According to r2SCAN, NiPtHf2Ge2 (space group P-4m2, No. 115) has a computed E_g (direct) of 0.749 eV.